According to PET-MAD-S 1.6 (machine-learned potential), TiCu2N2 [P-3m1, no. 164] has a bulk modulus of 188 GPa. According to SCAN, Pt5NiZn4 [P4/mmm] has a formation energy of -0.5 eV/atom. At the WC level, Sn5Si3 [P-4m2] shows an elastic Debye temperature of 246.3 K. According to PBEsol+DMFT, NbTl2SCl5 [I4mm, no. 107] has a computed band gap of 1.9 eV. At the PET-OMAD-S (machine-learned potential) level, InPbSb [P63mc] (-3% biaxial strain in the (0001) plane) shows an energy relative to the unstrained cell of 7.739 meV/atom and a mean in-plane stress, positive in tension of -1.343 GPa. According to CHGNet 0.3.0 (machine-learned potential), Bi6FeO12 [R-3, no. 148] has a bulk modulus of 30 GPa. At the DFT-LDA level, Ba2PtFeZn6 [Fm-3m] (at 2 GPa) shows a density of states within about 0.2 eV of the Fermi level of 0.509 states/eV per atom. According to r2SCAN meta-GGA, Sn3P4 [P-43m, no. 215] (+1.6% (111) biaxial strain) has an onset of strong absorption (10 per μm) of 1.724 eV, a reflectance at 589 nm of 40.00 %, a refractive index at 589 nm of 4.145, an extinction coefficient at 589 nm of 1.078, a refractive index at 193 nm of 1.160 and an extinction coefficient at 193 nm of 2.535. At the PET-OMat-S (machine-learned potential) level, NbAg3S3Se [R3m, no. 160] shows a bulk modulus of 24 GPa. According to r2SCAN meta-GGA, hcp Ru [P63/mmc] (+2.25% shear strain between [1-100] and [0001]) has a density of states within about 0.2 eV of the Fermi level of 0.790 states/eV per atom, a mean Fermi velocity of 6.646 10⁵ m/s, an energy relative to the unstrained cell of 4.320 meV/atom and a shear stress of 4.499 GPa. According to HSEsol, FeLa2LiO6 [R-3, no. 148] (-1% (11-20) biaxial strain) (remark: not the ground state) has a magnetic moment of 0.3 μB/atom. At the PET-OMAD-S (machine-learned potential) level, Pb3BeS2Se2 [R3m, no. 160] shows a volume of 28 Å³/atom. According to optPBE-vdW, SnAgPd2 [P4/mmm, no. 123] (remark: doubtful: it relaxed to a cell whose proportions differ from the given one's by over 8%) has a formation energy of -0.3 eV/atom. At the DFT-LDA level, Pd2PtMn [P4/mmm, no. 123] shows an elastic constant C13 of 191.8 GPa, an elastic constant C33 of 306.6 GPa, an elastic constant C44 of 117.5 GPa, a largest spin moment on one atom of 3.624 μB, a magnetocrystalline anisotropy (positive for an easy axis) of -0.036 meV/atom and a magnetocrystalline anisotropy per volume (positive for an easy axis) of -0.410 MJ/m³. According to r2SCAN meta-GGA, Ni5Rh4 [I4/mmm, no. 139] has a magnetic moment of 0.8 μB/atom. According to HSE06 hybrid DFT, Mn4FeRu3Ni4Al4 [P-43m] (on the lattice of Mn4FeRu3Ni4Ga4) has a magnetic moment of 1.4 μB/atom. At the DFT (PBEsol) level, Sn7Ni2La3 [Cmmm, no. 65] (-2.4% axial strain along [010] at fixed cross-section) (remark: doubtful) shows an energy relative to the unstrained cell of 6.762 meV/atom. According to vdW-DF3-opt1, Ni2GeS4 [Fd-3m, no. 227] has a density of states within about 0.4 eV of the Fermi level of 0.670 states/eV per atom. According to PET-OMAD-S (machine-learned potential), HgPb5Se6 [C2/m, no. 12] (-0.75% (001) biaxial strain) has a volume of 27 Å³/atom. According to DFT (PBEsol), AlInNa2S4 [I-4, no. 82] has an elastic constant C13 of 30.36 GPa, an elastic constant C33 of 26.54 GPa, an elastic constant C44 of 18.55 GPa, a Poisson's ratio (Hill average) of 0.351, a longitudinal speed of sound in a polycrystal of 4.110 km/s and a transverse speed of sound in a polycrystal of 1.966 km/s. At the SCAN level, ZnK2Cl2Br2 [I4/mmm, no. 139] shows an electron effective mass of 0.49 m_e. At the DFT (PBEsol) level, Sn2RbCsO3 [R-3m, no. 166] shows a hole mass (harmonic mean over directions) of 0.207 m_e, a shear modulus (Hill average) of 19.80 GPa, a Young's modulus (Hill average) of 46.93 GPa, an elastic constant C11 of 77.36 GPa and an elastic constant C12 of 21.83 GPa. At the SevenNet-l3i5 (machine-learned potential) level, Ba2Sc2O5 [P21/c] shows a lowest optical phonon at the zone centre (negative if imaginary) of 18.37 cm⁻¹. According to r2SCAN meta-GGA, SrB2S4 [Cccm, no. 66] has a bulk modulus of 48 GPa.